Calculated properties

Formula; Symmetry; Case; Theory; Remark; Formation enthalpy [eV atom⁻¹]; lab value
alpha-GeSe; Pnma; -; DFT (LDA); -; -0.2; formation enthalpy = -50.3 kJ/mol, or -0.26066 eV/atom (298.15 K)
CdGe2I6; P-3m1; -; optB88-vdW; -; -0.8; -
MgZn3P2S; P4/mmm; -; DFT-PBE; -; -0.1; -
ZrWTe4; Pc; -; PW91; doubtful: it includes the strain energy of another functional's geometry; -0.2; -
ordered Sn0.625Ge0.375; Cm; -; optB88-vdW; -; 0.1; -
rock salt GeC; Fm-3m; -; rev-vdW-DF2; -; 1.2; -
Ti2WHfO8; C222; -; DFT-PBEsol; -; -2.9; -
SnCdNSb; P3m1; -; PET-OMat-S (machine-learned potential); -; 0.4; -
ordered W0.5Mo0.5S2; -; freestanding sheet; DFT (r2SCAN); doubtful: it includes the strain energy of another functional's geometry; -0.8; -
cubic perovskite AlYO3; Pm-3m; -; DFT (LDA); -; -3.6; AlYO3 (perovskite, Pnma): formation enthalpy = -1813.4 kJ/mol (298 K)
Co2Ti; P63/mmc; -; DFT (r2SCAN); doubtful: it includes the strain energy of another functional's geometry; -0.2; -
PbPt6Sb; P4/mmm; -; DFT (r2SCAN); doubtful: it includes the strain energy of another functional's geometry; -0.1; -
MoWSe3Te; P3m1; -; PBE+D3(BJ); -; -0.5; -
In4Au; C2/m; -; PET-OMat-S (machine-learned potential); -; -0.1; -
TiMo; R-3m; -; MACE-MPA-0 (machine-learned potential); -; 0.1; -
PdTe2; Pa-3; -; SCAN; doubtful: it includes the strain energy of another functional's geometry; -0.3; PdTe2 (P-3m1): formation enthalpy = -75.75 kJ/mol (298.15 K, solution calorimetry)
Sn2CGe; P-4m2; -; DFT-PBE; -; 0.7; -
Zn2CdMgO4; Pm; -; DFT (r2SCAN); -; -1.8; -
MoTi2CN2; Imm2; -; DFT-PBE; -; -1.1; -
RhCu2; P-3m1; -; DFT-PBEsol; -; 0.0; -
Pb3SrBa2O9; Pm; -; MACE-MPA-0 (machine-learned potential); -; -1.8; -
W2NbSiGe5; Cm; -; DFT-PBEsol; -; -0.2; -
Cd4SSe2Te; Cm; -; DFT-PBEsol; -; -0.5; -
Cu6ZrHfB; P4mm; -; DFT-PBE; -; 0.0; -
SnHfSr2O6; P4/mmm; relaxed from P4/mmm; DFT-PBEsol; -; -2.9; -
TiAl2BaO6; P4/mmm; -; DFT-PBE; -; -2.5; -
InRh2LaSb; I4mm; -; DFT-PBEsol; -; -0.6; -
InSb3Se4Te2; R3m; -; PBE+D3(BJ); -; -0.3; -
4H-ZnS; P63mc; started as P63mc; LAK; doubtful: it includes the strain energy of another functional's geometry; -1.1; ZnS (phase not stated): formation enthalpy = -205 kJ/mol (298 K)
AlGaInAs3; P3m1; -; DFT (r2SCAN); -; -0.5; -
TiZrMg2O6; P4/mmm; -; PW91; doubtful: it includes the strain energy of another functional's geometry; -2.6; -
GeSi3O8; P321; P321 order with 12% unlike pairs; SevenNet-l3i5 (machine-learned potential); -; -2.5; -